Computed values

When hexagonal In₂SbF (space group P6̄m2, No. 187) (pressure: 2 GPa) is calculated with LDA (remark: doubtful), the DOS within ~0.2 eV of EF is 0.440 states/eV per atom.
We ran PBE on orthorhombic Ta₃Zn (space group Pmm2, No. 25) and found that its DOS within ~0.2 eV of EF is 0.901 states/eV per atom.